MgYScHfO6 [R3] by r2SCAN -> largest normal-mode wavenumber at the simulation cell's Brillouin-zone center 674.4 cm⁻¹, alloy formation enthalpy from the R3 parent compounds MgY2HfO6 and MgSc2HfO6 16.30 meV atom⁻¹
trigonal Y4Sb2S3 [P-3m1] by HSE06+D3(BJ) -> atomic volume 26.0 Å3/atom
monoclinic CsH2N [Cm] by LDA (remark: without LO-TO splitting) -> highest Γ-point phonon frequency 3413 cm⁻¹
NaLiAl2Se4 [I-4] by DD-RSH-CAM -> calculated minimum direct band gap 4.692 eV
tetragonal InBN2 [I-42d] by r2SCAN (remark: doubtful: two programs disagree under PBEsol) -> hole eff. mass (directional harmonic avg.) 0.485 m₀
YScGaN3 [P3m1], +0.5% uniaxial strain along [1-100] by PBEsol -> strain energy Es 0.156 meV atom⁻¹, uniaxial stress (tension positive) 0.910 GPa
tetragonal Ga2SbBi [P-4m2] by r2SCAN -> atomic volume 30.4 Å3/atom
Cu2Te [P63/mmc] by HSE06 -> calculated energy gap 0.31 eV [experiment: Cu2Te (phase not stated): optical gap 1.08 eV]
trigonal Al6PAs2Sb3 [P3m1], (0001) biaxial strain, ε = +1.5% by HSE06 -> calculated minimum direct band gap 0.895 eV
tetragonal AlCa3O4F [I4/mcm] by SevenNet-0+D3(BJ) (machine-learned potential) -> softest optical mode frequency at q = 0 (negative if unstable) 75.33 cm⁻¹
tetragonal InAlAsBi [P-4m2] by PET-MAD-S 1.6 (machine-learned potential) -> atomic volume 30.1 Å3/atom
trigonal MgBa2S3 [P-3m1], using the Sr2MgS3 cell parameters by HSE06 (remark: without LO-TO splitting) -> highest Γ-point phonon frequency 332 cm⁻¹
CsNdO2 [R-3m], at 8 GPa by PBE0-1/3 -> highest spin moment of any atom 2.850 μ_B
tetragonal oxygen [P4_2/mnm] by HSE06+D3 -> crystal density 1.390 g cm⁻³ [experiment: O2 (γ, Pm-3n): density 1.34 g/cm³ (crystallographic)]
monoclinic Nb2Ca3O8 [C2/m] by r²SCAN+D3(BJ)-ATM -> static εr 17.8 [experiment: Nb2Ca3O8 (phase not stated): static permittivity 41 (ceramic, at 8.6 GHz)]
monoclinic SnBaS2 [P2_1/m] by r2SCAN (remark: doubtful) -> ⟨ε∞⟩ 7.339, static refractive index n(0) averaged over directions 2.709